Simulation summary

| crystal | space group | functional | result |
|---|---|---|---|
| KLiFeCl5 | No. 15 | r2SCAN+U+rVV10 | hole effective mass along a direction 6° from [101] 5.0 m_e; hole effective mass along a direction 4° from [10−1] 28 m_e; b-axis hole effective mass 42 m_e |
| Rb3Y3SnS8 | R-3m | r2SCAN+rVV10 | m* of holes parallel to the (001) plane 0.71 m_e; mh* along c 7.3 m_e |
| Ca2SnS4 | No. 55 | DFT-r2SCAN | b-axis hole effective mass 0.93 m_e; mh* along c 1.6 m_e; m*h,a 2.7 m_e |
| gamma-Ba4Ta2O9 | No. 176 | DFT-r2SCAN | m* of holes parallel to the (001) plane 6.7 m_e; mh* along c 6.2 m_e |
| Cs3KSb2O5 | Cm | r2SCAN+rVV10 | mh* (20° from a) 1.3 m_e; b-axis hole effective mass 3.3 m_e; hole effective mass mh* at 20° from the (001) normal 3.4 m_e |
| FrLiMnSe2 | No. 119 | r2SCAN+rVV10 | m* of holes parallel to the (001) plane 1.5 m_e; mh* along c 0.97 m_e |
| HgIn2SnBr4 | No. 12 | r2SCAN+rVV10 | b-axis hole effective mass 0.26 m_e; hole effective mass along a direction 14° from [10−1] 0.60 m_e; hole effective mass along a direction 6° from [101] 2.8 m_e |
| bismuth scandate | No. 62 | DFT-r2SCAN | b-axis hole effective mass 1.0 m_e; m*h,a 3.1 m_e; mh* along c 4.0 m_e |
| RbTl2SbO4 | No. 8 | DFT-r2SCAN | hole mass 6° off the bc-plane normal 1.0 m_e; b-axis hole effective mass 3.7 m_e; hole effective mass at 6° from the c axis 8.0 m_e |
| BaNi(SeO3)2 | No. 62 | r2SCAN+U | mh* along c 2.5 m_e; m*h,a 3.3 m_e; b-axis hole effective mass 8.2 m_e |
| TlPaSe3 | No. 148 | r2SCAN+rVV10 | m* of holes parallel to the (001) plane 0.56 m_e; mh* along c 1.4 m_e |
| barium stannate | No. 14 | DFT-r2SCAN | hole effective mass along a direction 4° from [10−1] 3.0 m_e; b-axis hole effective mass 5.7 m_e; hole effective mass along a direction 2° from [101] 8.2 m_e |